interstitial O near the HfSiO4/Si(001) interface, interface 2 (lower (001) face of Si, against HfSiO4), 0.5 Å into the Si, coordinated by 3 Si in charge state +2 and by 2 Si in charge state -2 by r2SCAN (remark: one site in one model; one charge is only metastable; not converged with the cell's size; its depth differs with its charge; the same calculation in HSE06 missed its lab check) → defect level (+2/+1) above EV of silicon -0.02 eV, defect level (+2/0) above EV of silicon -1.30 eV, defect level (+1/0) above EV of silicon -2.57 eV
a Si vacancy near the interface of Si4O5N2 on Si(001), 2.1 Å into the Si from interface 1, at a site bonded to 4 Si by HSE06 (remark: one site in one model; one charge is only metastable; this method missed its lab check) → defect level (+2/+1) above EV of silicon -0.15 eV, trap level depth Ec − Et for the +2/+1 transition, relative to Ec of silicon 1.27 eV, +2/+1 CTL referenced to the VBM of amorphous Si4O5N2 2.35 eV, energy from the +2/+1 transition level up to the amorphous Si4O5N2 CBM 3.65 eV, defect level (-1/-2) above EV of silicon 1.45 eV, trap level depth Ec − Et for the -1/-2 transition, relative to Ec of silicon -0.32 eV
interstitial H near the Si3N4/Si(111) interface, 2.4 Å into the Si from interface 2, bonded to 1 Si at charge +1, bonded to 1 Si at charge -1 by HSE06 (remark: one site in one model; one charge is only metastable; this method missed its lab check) → defect level (+1/0) above EV of silicon 1.74 eV, trap level depth Ec − Et for the +1/0 transition, relative to Ec of silicon -0.62 eV, +1/0 CTL referenced to the VBM of amorphous Si3N4 3.07 eV, energy from the +1/0 transition level up to the amorphous Si3N4 CBM 1.37 eV, defect level (+1/-1) above EV of silicon 1.38 eV, trap level depth Ec − Et for the +1/-1 transition, relative to Ec of silicon -0.25 eV
substitutional Cu on the Si site with added H near the SiO2/Si(001) interface, located in Si, interface 1 at a distance of 3.6 Å by HISS (remark: one site in one model; not checked against measurements) → defect level (0/-1) above EV of silicon 0.78 eV, defect level (-1/-2) above EV of silicon 1.40 eV